| Formula | Symmetry | Functional | Formation energy per atom [eV per atom] |
|---|---|---|---|
| AcNi2Sb2 | P4/nmm | r²SCAN | -0.70 |
| Hf2InB2 | P-6m2 | r²SCAN | -0.78 |
| K3Cu3Ta2S8 | C2/c | r2SCAN+rVV10 | -1.12 |
| LaRu2IrSi2 | Cmmm | r²SCAN | -0.81 |